Calculated properties

When the (11-20) hexagonal LaIrGe surface (P63/mmc) (4.3 Å thin film) is calculated with DFT (PBEsol), the surface energy is 1.2 J/m².
We ran r2SCAN+rVV10 on the neutral N vacancy in monoclinic MnN2Cl2 (C2/m) (cell size N_atoms = 35) (remark: not the ground state) and found that its net spin moment of the cell is 38 μB and its largest spin moment on one atom is 4.573 μB.
We ran DFT (PBEsol) on Co substituting for Pd in cubic VPd3 (Pm-3m) (substituted fraction x = 1/24) (remark: doubtful) and found that its substitution energy is 0.4 eV.
When the (110) tetragonal Hf2CN surface (P4/nmm) (4.6 Å thin film) is calculated with DFT (PBEsol), the surface energy is 2.0 J/m².
We ran DFT-LDA on a (111)-oriented film of CoPt3 (thickness ≈ 11 Å, Ti substituted for the outermost Co) and found that its net moment is 0.4 μB per atom.
We ran r2SCAN+D3(BJ)-ATM on a two-dimensional crystal of monoclinic WMo3Se4Te4 (Cm) (thickness 1 layer) and found that its theoretical smallest direct gap is 1.381 eV.
We ran PET-MAD-S 1.6 (machine-learned potential) on monoclinic Sr3Pd2Sn3 (C2/m) and found that its volume is 28 Å³ per atom.
When tetragonal CeCo2Ge2 (I4/mmm) is calculated with HSE06 hybrid DFT, the net moment is 0.2 μB per atom.
We ran HSE06 hybrid DFT on the neutral Cu vacancy (site 9 of 10) in triclinic AgCu19 (P-1) (Ag-rich case, periodic cell with 40 atoms) (remark: doubtful: it includes the strain energy of another functional's geometry) and found that its defect formation energy is 1.0 eV.
We ran BEEF-vdW on the (10-10) hexagonal BaNi2Ge surface (P63/mmc) (10.7 Å thin film) (remark: doubtful: it includes the strain energy of another functional's geometry) and found that its surface energy is 1.1 J/m².
When the (110) surface of Bi3InTe6 (Cmc21) (9.6 Å film) is calculated with HSE06 hybrid DFT, the electron affinity is 4.4 eV.
We ran DFT (PBEsol) on the (001) monoclinic FeIr2 surface (C2/m) (12.1 Å thin film) (remark: not the ground state) and found that its net moment is 0.8 μB per atom.
We ran DFT-LDA on Cu substituting for Ca in K2NiF4-type Ca2SiO4 (substituted fraction x = 1/10) and found that its net spin moment of the cell is 1 μB and its largest spin moment on one atom is 0.480 μB.
When BaSrZrS2Te2 (Cmcm) is calculated with BLYP (remark: doubtful: it includes the strain energy of another functional's geometry), the energy of formation is -1.9 eV per atom.
We ran DFT (PBEsol) on a neutral Cu-on-Y antisite in Y2Ni2Cu3 (C2/m) (28-atom cell, from the pure elements) and found that its defect formation energy is 1.9 eV.
We ran MACE-MPA-0 (machine-learned potential) on Sr2CuO2ClBr (I4mm) and found that its lowest optical phonon at the zone centre (negative if imaginary) is 68.68 cm⁻¹.
We ran SevenNet-0+D3(BJ) (machine-learned potential) on tetragonal Ba3Pb5O8 (I4mm) and found that its highest zone-centre vibration of the computed cell is 417.4 cm⁻¹.
When a neutral Ga-on-Al antisite in a sheet of GaAlS3 (cell size N_atoms = 20) is calculated with DFT (PBEsol), the ionization potential is 6.7 eV.
We ran r2SCAN meta-GGA on HfZrAl (P63/mmc) and found that its elastic constant C33 is 202.6 GPa, its elastic constant C44 is 68.02 GPa, its energy of mixing from Zr2Al and Hf2Al in the P63/mmc structure is 7.967 meV/atom, its Poisson's ratio (Hill average) is 0.264, its longitudinal speed of sound in a polycrystal is 4.911 km/s and its transverse speed of sound in a polycrystal is 2.780 km/s.
When Hf substituting for Zr (13-fold site) in monoclinic Fe2Zr3Si4 (C2/m) (substituted fraction x = 1/9) is calculated with r2SCAN meta-GGA, the lattice constant a is 9.858 Å, the lattice constant b is 3.912 Å, the lattice constant c is 7.522 Å, the mean distance from the doped site to its 13 nearest neighbours is 2.853 Å and the change in volume per atom is -0.331 %.
We ran DFT-LDA on Au substituting for Ni (site 2 of 2) in hexagonal Pt2Ni3Cu5 (P-6m2) (with 16.7% gold) and found that its density of states within about 0.4 eV of the Fermi level is 0.901 states/eV per atom and its largest spin moment on one atom is 0.013 μB.
We ran r2SCAN meta-GGA on trigonal Ta5WAl2C4 (P-3m1) and found that its lattice constant a is 3.080 Å and its lattice constant c is 19.13 Å.
When trigonal Rb2NaIrCl6 (P-3m1) is calculated with DFT (PBEsol) (remark: without LO-TO splitting), the top optical phonon is 320 cm⁻¹.
We ran r2SCAN meta-GGA on a neutral C vacancy (site 1 of 2) in Nb2TiC3 (C2/m) (36-atom cell, from the pure elements) and found that its defect formation energy is 0.4 eV.
We ran optPBE-vdW on Nb substituting for Al in tetragonal RuAl2 (I4/mmm) (substituted fraction x = 1/18) (remark: doubtful: the moment doesn't fit the electron count, so bands are partly filled on this k-mesh) and found that its net spin moment of the cell is 0.917 μB and its largest spin moment on one atom is 0.182 μB.
When cubic Cu3CaYS4 (P-43m) is calculated with PET-OMAD-S (machine-learned potential), the energy of formation is -0.9 eV per atom.
We ran rev-vdW-DF2 on the (101) tetragonal Sr2BiF2 surface (I4/mmm) (15.5 Å thin film) and found that its density of states within about 0.2 eV of the Fermi level is 0.109 states/eV per atom.
When rhombohedral Cu3VSe3S (R3m) is calculated with MACE-MPA-0+D3(BJ) (machine-learned potential), the volume is 20 Å³ per atom.
We ran DFT (PBEsol) on the (11-20) surface of Zr2GaC (R3m) (8.2 Å film) and found that its density of states within about 0.2 eV of the Fermi level is 0.590 states/eV per atom.
When orthorhombic B3AlNAs3 (Amm2) is calculated with r2SCAN meta-GGA, the density is 4.678 g/cm³, the mean distance to the nearest neighbour is 1.873 Å, the lattice constant a is 3.328 Å, the lattice constant b is 6.669 Å, the lattice constant c is 9.538 Å and the mean distance from As to its 3 nearest neighbours is 2.068 Å.
When monoclinic Sn6GaGe8C3 (Cm) (closely spaced dopants) is calculated with r2SCAN meta-GGA, the lattice constant a is 13.29 Å, the lattice constant b is 11.56 Å, the lattice constant c is 11.47 Å and the shortest distance between the two Ga atoms is 2.396 Å.
When Sn substituting for Se in 1T-VSe2 (P-3m1) (1 in 18) is calculated with HSE06+D3(BJ) (remark: doubtful), the net spin moment of the cell is 4.851 μB and the largest spin moment on one atom is 1.696 μB.